Calculated properties

[HSE] U2ThCs3Te6 (C2/m, monoclinic): computed band gap = 0.00 eV
[r²SCAN+rVV10] Rb2HgPuCl6 (P-1): convex hull distance ΔE_hull = 136 meV per atom, cohesive energy (E_coh) = 3.38 eV/atom, calculated density = 4.15 g/cm3, formation enthalpy with spin-orbit coupling = -1.989 eV/atom
[r²SCAN] Rh2Sn (Pnma): Rh–Sn nearest-neighbor distance = 2.64 angstrom
[HSE] Cs2Pa3PuO12 (R-3m): computed E_g^dir = 2.87 eV